DFT results

Q: What does DFT-r2SCAN give for trigonal V3Mn2Fe (P-3m1, trigonal) (temperature: 300) (remark: without scattering by electrons or spins; metallic, and in good metals electrons carry most of the heat; the lattice part leaves out scattering by electrons, so may be too high)?
A: The lattice thermal conductivity in its best direction at 300 K by the Boltzmann equation in r2SCAN is 75.01 W/(m K), the mean lattice thermal conductivity with one isotope of each element at 300 K by the Boltzmann equation in r2SCAN is 75.05 W/(m K), the lattice thermal conductivity along a at 300 K by the Boltzmann equation in r2SCAN is 71.89 W/(m K), the lattice thermal conductivity along b at 300 K by the Boltzmann equation in r2SCAN is 71.89 W/(m K) and the lattice thermal conductivity along c at 300 K by the Boltzmann equation in r2SCAN is 75.01 W/(m K).

Q: What does DFT-r2SCAN give for orthorhombic BeCN2 (Cmc2_1, orthorhombic) (temperature: 300)?
A: The lattice thermal conductivity in its best direction at 300 K by the Boltzmann equation in r2SCAN is 140.14 W/(m K), the mean lattice thermal conductivity with one isotope of each element at 300 K by the Boltzmann equation in r2SCAN is 89.49 W/(m K), the share of the heat-carrying phonons' scattering that is by four-phonon collisions at 300 K by the Boltzmann equation in r2SCAN is 5.1 %, the free path beyond which half of the heat is carried at 300 K by the Boltzmann equation in r2SCAN is 80.3 nm, the lattice thermal conductivity along a at 300 K by the Boltzmann equation in r2SCAN is 54.97 W/(m K) and the lattice thermal conductivity along b at 300 K by the Boltzmann equation in r2SCAN is 72.67 W/(m K).

Q: What does r2SCAN+rVV10 give for cubic NaCuTe (F-43m, cubic) (temperature: 300)?
A: The lattice thermal conductivity in its best direction at 300 K by the Boltzmann equation in r2SCAN is 0.86 W/(m K), the mean lattice thermal conductivity with one isotope of each element at 300 K by the Boltzmann equation in r2SCAN is 0.87 W/(m K), the share of the heat-carrying phonons' scattering that is by four-phonon collisions at 300 K by the Boltzmann equation in r2SCAN is 21.0 %, the free path beyond which half of the heat is carried at 300 K by the Boltzmann equation in r2SCAN is 8.2 nm, the lattice thermal conductivity along a at 300 K by the Boltzmann equation in r2SCAN is 0.86 W/(m K) and the lattice thermal conductivity along b at 300 K by the Boltzmann equation in r2SCAN is 0.86 W/(m K).